DFT results

crystal  space group  system  method  result  observed
WMo2O6  P42/mnm  -  r2SCAN+U  bulk elastic modulus 219 GPa  -
θ-TaN  P-6m2  -  DFT-r2SCAN  shear modulus 258 GPa; Young's modulus of elasticity 624 GPa  TaN (hcp): Young's modulus 575.6 GPa
Ir4YCa  P-6m2  -  DFT-r2SCAN  ΔHf -0.7 eV atom⁻¹  -
SnTiHfO6  P2_1/c  temperature: 300  Boltzmann equation in r2SCAN  directionally averaged lattice contribution to the thermal conductivity at room temperature (DFT, r2SCAN) 5.37 W/(m K); lowest directional κL at room temperature (r2SCAN, phonon BTE) 4.32 W/(m K); lattice thermal conductivity anisotropy ratio κ_max/κ_min at room temperature (BTE, r2SCAN) 1.38; r2SCAN average phonon linewidth-to-frequency ratio at room temperature 1.7 %; off-diagonal share of the lattice thermal conductivity at room temperature from r2SCAN Boltzmann transport 10.00 %  -
MgTiN2  I41/amd  -  DFT-HSE06  computed direct band gap 0.75 eV  -
Cu3K2Se3  Cmc2_1  (010) face  r2SCAN+rVV10  work function Φ 4.2 eV  -
V3GaB8  P-6m2  -  DFT-r2SCAN  net spin moment 0.0 μ_B/atom  -
Ba3Sb2O8  R-3m  -  DFT-r2SCAN  ΔHf -2.3 eV atom⁻¹  -
LuBiCl6  C2  -  DFT-r2SCAN  net spin moment 0.0 μ_B/atom  -
TlMgNa  P4/nmm  -  DFT-r2SCAN  ΔHf -0.1 eV atom⁻¹  -
SnGa2Te  I-42d  (211) face  r2SCAN+rVV10  surface formation energy 0.6 J m⁻²  -
germanium(II) selenide  Cmcm  -  HSE06, on the structure from rev-vdW-DF2  high-frequency dielectric constant (HSE06) 23.25  -
BeMgC  R3m  -  DFT-HSE06  computed VBM–CBM gap 0.9 eV  -
K2NaLiSi4  P21/c  temperature: 300, mass of: Na, mass: 39.1  Boltzmann equation in PET-MAD, on a structure that the potential relaxed and DFT didn't, with Na's mass set to 39.1  average lattice thermal conductivity at room temperature from the Boltzmann transport equation (machine-learned potential, mass of one element changed) 0.72 W/(m K); maximum directional κ_lat at room temperature from the phonon BTE with an ML potential and an artificial mass for one element 0.79 W/(m K); phonon thermal conductivity κph in the lowest-κ direction at room temperature, from the Boltzmann equation with an ML potential and a modified mass for one element 0.62 W/(m K); κL,max/κL,min at room temperature with the mass of one element altered (MLIP, BTE) 1.27; isotopically pure κ_lat at room temperature (orientational average, phonon BTE, machine-learned force field, mass substitution on one element) 0.72 W/(m K); MLIP-BTE average phonon linewidth normalized by frequency at room temperature with mass substitution on one element 3.50 %  -
beryllium selenate  P3_121  -  r2SCAN+rVV10  maximum directional lattice thermal conductivity at room temperature from the Boltzmann transport equation with r2SCAN 9.70 W/(m K)  -
Al4Cu  I4/m  spin-orbit: if heavy  DFT-r2SCAN  electrical resistivity of a square nanowire 8 nm wide at room temperature (r2SCAN, with any SOC correction) 12.7 uOhm cm  -
Ba7O16  I4/mmm  -  r2SCAN+rVV10  bulk elastic modulus 65 GPa  -
Li3Hf2Zr2Ni4In3Pb  Cm  temperature: 300, bands: hse06, carriers: electrons, doping: 19  strained cells' stresses (r2SCAN)  longitudinal modulus M passed to AMSET 217 GPa  -
SrAu2Ge2  I4/mmm  -  DFT-r2SCAN  shear modulus 29.2 GPa; Young's modulus of elasticity 78 GPa  -
calcium metavanadate  C2/m  (20-1) face  DFT-r2SCAN  surface formation energy 0.6 J m⁻²  -
Sc2BeS4  Fd-3m  -  G0W0 from r2SCAN  computed G0W0+SOC direct band gap 1.97 eV; computed direct QP gap minus fundamental QP gap (G_0W_0, SOC included) 0.00 eV  -
YHfN2  R-3m  pair: Hf Y  a learned potential, in random cells that it relaxed and DFT didn't  MLIP ordering energy (MLIP-relaxed cells, no DFT relaxation) 43 meV atom⁻¹  -
Bi2GeS4  R-3m  -  HSE06+D3  computed VBM–CBM gap 1.0 eV  -
Pt4TiZr2Hf  P1  -  DFT-PBEsol  ωln 12.6 meV; λep⟨(ħω)²⟩ 85 meV²  -